Computed values

Crystal & Symmetry & Theory & Remark & Net magnetic moment [μB/atom] \\
\hline
Cr2Be3Si & Cmcm & r2SCAN & - & 0.00 \\
Mn$_{2}$FeAs (manganese iron arsenide) & No. 63 & r2SCAN & - & 0.00 \\
LiMnPdSi (lithium manganese palladium silicide) & No. 216 & r2SCAN & - & 1.01 \\
LuCrB$_{4}$ (lutetium chromium boride) & No. 65 & PBEsol & - & 0.00 \\
TlPb$_{2}$Br$_{5}$ (thallium lead bromide) & No. 140 & r2SCAN+rVV10 & - & 0.00 \\
LuPtP (lutetium platinum phosphide) & No. 187 & r2SCAN & - & 0.00 \\
BiI$_{3}$ (bismuth iodide) & No. 164 & PBE & - & 0.00 \\
Cu2ZnTiTe4 & I-42m & r2SCAN+rVV10 & - & 0.00 \\
Cu$_{2}$MnSiTe$_{4}$ & No. 31 & r2SCAN & - & 0.00 \\
RbSc(SO$_{4}$)$_{2}$ & No. 165 & r2SCAN & - & 0.00 \\
AgPO3 & I-4 & PBE & - & 0.00 \\
Sc$_{2}$PtB (scandium platinum boride) & No. 166 & r2SCAN & - & 0.00 \\
MgFe$_{2}$CrO$_{6}$ (magnesium iron chromium oxide) & No. 33 & r2SCAN & - & 0.00 \\
SrZn$_{2}$P$_{2}$ (strontium zinc phosphide) & No. 62 & r2SCAN & - & 0.00 \\
Mo2S3 & P21/m & r2SCAN & the magnetic order is undecided & 0.03 \\
CrSiB & No. 63 & PBE & - & 0.00 \\
SrMnAsF & P4/nmm & r2SCAN & - & 0.00 \\
BaMnTc$_{2}$O$_{6}$ (barium manganese technetium oxide) & No. 26 & r2SCAN+U & - & 0.00 \\
ZnCN$_{2}$ & No. 152 & r2SCAN+rVV10 & - & 0.00 \\
TlSmTe2 & R-3m & r2SCAN+rVV10 & 4f moments left out & 0.00 \\
CuZnGaSe$_{3}$ (copper zinc gallium selenide) & No. 8 & r2SCANh & - & 0.00 \\
Na2PbO3 & C2/m & PBE & - & 0.00 \\
Th$_{2}$Pa$_{7}$Co$_{6}$ intermetallic & No. 148 & r2SCAN & - & 0.00 \\
LuMnGa intermetallic & No. 129 & r2SCAN & - & 0.00 \\